alpha-GaN, Fe–Si complex ($\mathrm{Fe_{Ga}}$–$\mathrm{Si_{Ga}}$), charge 0, C1 symmetry, local vibrational mode: the 8th highest of 8, in a phonon gap / r²SCAN (remark: its lab check passed, but had no case like this) / ²⁸Si→³⁰Si isotope shift of the harmonic frequency for the defect's Si atom -4.9 1/cm
thermal ALD of rhodium on Rh(100) from (acetylacetonato)(1,5-cyclooctadiene)rhodium and SiH$_4$, doses: 10 Pa for 2 s then 100 Pa for 10 s, with 5 s purges, acac: acetylacetonate, cod: 1,5-cyclooctadiene / a mean-field microkinetic model on RPBE//rev-vdW-DF2 (worse than guessing on published processes) (remark: this model missed its lab check; the model has no sink for the precursor's carbon, so any that stays limits growth; saturation is unsure, as dense layers rebuild the surface; no growth of Rh, with solid Si favoured; that may be false, as this functional puts deposition too far uphill) / net GPC (Rh, 100 °C) 0.00 atoms/nm² / net GPC (Rh, 200 °C) 0.00 atoms/nm² / net GPC (Rh, 300 °C) 0.00 atoms/nm² / net GPC (Rh, 400 °C) 0.00 atoms/nm²
the reaction SiBr2Cl2* → SiBrCl2* + Br* on Mo/Si-terminated tetragonal MoSi2(110) / r2SCAN+rVV10//rev-vdW-DF2 (remark: the same calculation in rev-vdW-DF2 missed its lab check; the saddle has no imaginary mode on a rigid slab; the barrier may be too low, as DFT didn't follow the whole path) / energy barrier for the surface reaction from the adsorbed initial state 0.25 eV / E$_{TS}$ relative to the gas-phase reactant -1.85 eV
β-Si$_3$N$_4$ [P6$_3$/m, No. 176], Ge–H complex ($\mathrm{Ge_{Si}}$–$\mathrm{H_{i}}$), net spin 0 μB at charge +1 and 1 μB at charge 0 / DD-r2SCAN (remark: it has rearranged away from the named sites; one charge is never the lowest (negative U); such values missed their lab check) / reorganization energy in charge state +1, from the optimized geometry of charge state 0 3.32 eV